formula  symmetry  theory  E_f [eV atom⁻¹]
tetragonal RbZrF5  P4/mmm, No. 123  DFT-HSE06  -3.7